At the r2SCAN+U level, CrHfF<sub>6</sub> in #2 (remark: the magnetic order is undecided) shows a magnetic moment per atom of 0.00 μB per atom. At the r2SCAN level, Cs<sub>2</sub>MnCrS<sub>4</sub> in #44 shows a magnetic moment per atom of 0.38 μB per atom. According to HSEsol, RbCdAs in P4/nmm has a magnetic moment per atom of 0.00 μB per atom. At the r2SCAN level, ThN2 in Immm shows a magnetic moment per atom of 0.00 μB per atom. At the r2SCAN+U level, NaLiV<sub>2</sub>Cl<sub>6</sub> in #149 shows a magnetic moment per atom of 0.00 μB per atom. At the r2SCAN+rVV10 level, NaMnCd3P3 in R3m shows a magnetic moment per atom of 0.00 μB per atom. At the PBE level, EuAu<sub>2</sub> in #191 shows a magnetic moment per atom of 2.33 μB per atom. At the PBE level, Sm5Tl3 in I4/mcm (remark: 4f moments left out) shows a magnetic moment per atom of 0.00 μB per atom. At the PBE level, Rb<sub>2</sub>TiMoN<sub>4</sub> in #82 shows a magnetic moment per atom of 0.00 μB per atom. According to r2SCAN, BeThF6 in I-4 has a magnetic moment per atom of 0.00 μB per atom. At the r2SCAN+U level, MgNiTi<sub>2</sub>O<sub>6</sub> in #146 shows a magnetic moment per atom of 0.00 μB per atom. According to r2SCAN, Pa<sub>2</sub>O<sub>5</sub> in #55 has a magnetic moment per atom of 0.00 μB per atom.